Simulation summary

- Si, Nb substitutional (NbSi), charge 0, spin 1/2, about D2d symmetry, nucleus: Si with 4 Si at 2.35 to 2.36 Å, 4.5 Å from the atom with the most spin, mean of 4 alike: hybrid DFT (HSE06) (remark: the isotropic part lacks core polarization) smallest-magnitude principal value of the ²⁹Si hyperfine tensor 0.64 MHz, ²⁹Si hyperfine parameter A2 (principal values ordered by magnitude) 0.73 MHz, ²⁹Si HF tensor principal value Aii (largest in magnitude) 1.14 MHz
- alpha-quartz O2Si, substitutional Zr on the Si site paired with the Si vacancy (ZrSi–VSi), charge -1, spin 1/2, about C1 symmetry, nucleus: Si with 4 O at 1.61 to 1.62 Å, 4.15 Å from the atom with the most spin: hybrid DFT (HSE06) (remark: the isotropic part lacks core polarization) smallest-magnitude principal value of the ²⁹Si hyperfine tensor -0.37 MHz, ²⁹Si hyperfine parameter A2 (principal values ordered by magnitude) -0.39 MHz, ²⁹Si HF tensor principal value Aii (largest in magnitude) -1.17 MHz
- beta-N4Si3 [P63/m, No. 176], substitutional C on the Si site paired with the Si vacancy (CSi–VSi), charge 0, spin 1, about C1 symmetry, nucleus: Si with 4 N at 1.72 to 1.74 Å, 1.72 Å from the atom with the most spin: hybrid DFT (HSE06) (remark: the ground state is unsure; the isotropic part lacks core polarization) smallest-magnitude principal value of the ²⁹Si hyperfine tensor 13.0 MHz, ²⁹Si hyperfine parameter A2 (principal values ordered by magnitude) 15.0 MHz, ²⁹Si HF tensor principal value Aii (largest in magnitude) 15.3 MHz
- 4H-CSi, substitutional B on the C site (BC), 4H polytype, charge 0, spin 1/2, on the quasi-cubic site of C, about C1 symmetry, nucleus: Si with 3 C at 1.89 to 1.90 Å and 1 B at 1.92 Å, 1.92 Å from the atom with the most spin, mean of 2 alike: hybrid DFT (HSE06) (remark: the isotropic part lacks core polarization) smallest-magnitude principal value of the ²⁹Si hyperfine tensor 20.2 MHz, ²⁹Si hyperfine parameter A2 (principal values ordered by magnitude) 20.7 MHz, ²⁹Si HF tensor principal value Aii (largest in magnitude) 21.5 MHz